Simulation summary

When NbHCp adsorbed on Si-terminated NbSi2(10-12) is calculated with rev-vdW-DF2, the minimum adsorbate–surface Nb–Si distance is 2.56 Å, the shortest Nb(adsorbate)–Nb(surface) bond length is 2.89 Å, the minimum adsorbate–surface H–Nb distance is 1.97 Å, the longest Nb-C bond length in the adsorbate is 2.45 Å, the longest carbon-carbon bond length in the adsorbate is 1.43 Å and the r(Nb–H) within the adsorbate is 1.86 Å.